Computed values

optB88-vdW run on CuHf₂Pt (space group P4/mmm, tetragonal), (110) face, 7.0 Å film (remark: doubtful: it includes the strain energy of another functional's geometry) finished: surface energy = 1.84 J/m2
GGA-PBE run on AgLi₆Zn (space group R3̄m, rhombohedral), neutral interstitial lithium (Liᵢ), 32-atom cell, from the pure elements (remark: doubtful: it includes the strain energy of another functional's geometry) finished: formation energy = 1.07 eV
r²SCAN run on NiPdSi (space group Amm2, orthorhombic) finished: volume = 12.8 Å³/atom
r²SCAN run on Al₂InN₃ (space group P3m1, trigonal), (112̄0) face, 6.5 Å film finished: electron affinity = 3.86 eV